DFT results

## wurtzite GaN in P63mc, Mn on Ga's site next to S on N's site, charge +1, Cs symmetry
r²SCAN results
mean S–Ga distance (defect S to 3 Ga neighbours): 2.242 angstrom
total spin magnetic moment: 4 Bohr magnetons